Simulation summary

Compound, Case, Functional, Remark, Electric quadrupole coupling constant C_Q of the O-17 nucleus [MHz], Asymmetry parameter η of the electric field gradient tensor
InGaZnO4 in a low-density amorphous state at 4.75 g/cm³, "O atom (of a hydroxyl; neighbours Zn at 2.01 Å (which has 4 O), Ga at 2.15 Å (5 O), In at 2.30 Å (5 O); H at 0.993 Å; 0.99 Å from the defect) at interstitial H (charge +1; as a hydroxyl; nearest metals Zn at 2.5 Å, Ga at 2.6 Å, Zn at 2.6 Å, In at 2.6 Å and In at 2.8 Å)", HSE06 on r2SCAN geometries, such values missed their lab check; a learned potential made the glass, -4.11, 0.39